At the r²SCAN+U level, Cs2MnTeO6 [P-6m2] shows a cell volume per atom of 18.7 Å^3/atom.
At the r²SCAN+rVV10 level, Li₂MgSnSe₄ [P2/m, No. 10] shows a cell volume per atom of 20.7 Å^3/atom.